First-principles data

With PBE, we obtain for ordered Ga0.75Al0.25As [Amm2] (under 8 GPa) a reciprocal of the direction-averaged inverse hole effective mass of 0.151 mₑ.